r²SCAN gives [1$\bar{2}$10](20$\bar{2}$1) STGB of hcp Hf a minimum Hf-Hf separation of 2.92 Å.